Computed values

With PBEsol+U, we obtain for S1 Se1 Zn2 (P3m1, no. 156) a calculated smallest direct gap of 1.918 eV.
Calculations on In4 S1 Se3 (R3m, no. 160) with r2SCAN+D3(BJ) yield an electron effective mass of 0.10 electron masses.
With rVV10, we obtain for WSTe (P-6m2) a lowest optical phonon at the zone centre (negative if imaginary) of 22.80 cm⁻¹.
With MACE-MPA-0 (machine-learned potential), we obtain for Ca3 Nb2 O9 Sr1 (P$\bar{3}$m1, no. 164) a volume of 15.8 Å³ per atom.